Calculated properties

Crystal	System	Method	Remark	Result
amorphous In-Ga-Zn oxide (In:Ga:Zn = 1:3:6)	Zn atom (bonded to 4 O at 1.92 to 2.18 Å), defect-free, quenched sample 6	r²SCAN with semicore states	such values missed their lab check; a learned potential made the glass	electric quadrupole interaction constant C_Q(⁶⁷Zn) 25.0 MHz
amorphous oxide with a metal composition of In:Ga:Zn = 1:1:2	Zn atom (bonded to 4 O at 1.94 to 2.20 Å), pristine, quenched model 7	LAK on r²SCAN geometries	such values missed their lab check; a learned potential made the glass	electric quadrupole interaction constant C_Q(⁶⁷Zn) 30.4 MHz
amorphous In-Zn-O with In:Zn = 1:5	Zn atom (bonded to 4 O; 3.67 Å from the defect) at an O vacancy holding one H (charge +1; as H on metal; the missing O was bonded to 1 In and 3 Zn; nearest metals In at 2.0 Å, Zn at 2.1 Å, Zn at 2.3 Å, Zn at 3.1 Å and Zn at 3.2 Å)	r2SCAN	such values missed their lab check; a learned potential made the glass	electric quadrupole interaction constant C_Q(⁶⁷Zn) 15.5 MHz; η (EFG) 0.18
amorphous In-Zn-O with In:Zn = 2:1	Zn atom (bonded to 4 O at 1.91 to 2.07 Å), pristine, quenched model 3	LAK on r²SCAN geometries	such values missed their lab check; a learned potential made the glass	electric quadrupole interaction constant C_Q(⁶⁷Zn) -14.6 MHz